DFT results

We ran r2SCAN on ordered Hf0.5Ti0.5Ir3 (Fm-3m) and found that its volumetric mass density is 19.33 g/cc, its ⟨d_NN⟩ is 2.757 Å, its unit cell dimension a is 7.797 Å, its average bond length from Ti to its 12 closest atoms is 2.757 Å and its average bond length from Hf to its 12 closest atoms is 2.757 Å.